With r²SCAN, with a core hole, we obtain for Lu2VMnC3 [Cm] (element: C) a site-averaged carbon 1s XPS binding energy calculated with a core hole of 281.73 eV and a largest C 1s core-level shift between any two sites of 0.51 eV.
Calculations on CoGeNS2 [Pc] with r²SCAN+rVV10 yield a mass per unit volume of 4.16 g/cm^3, an energy relative to competing phases of 125 meV per atom, a cohesive energy of the solid of 4.29 eV per atom and a density of states at the Fermi level of 0.11 per eV per atom.
With r2SCAN, we obtain for B5O3N3 (10-1) [Cc] (remark: may be polar) an E_surf of 1.1 J m-2.
With r²SCAN+U+rVV10, we obtain for Fe8O9(OH)6 [P1] a mass per unit volume of 4.37 g/cm^3.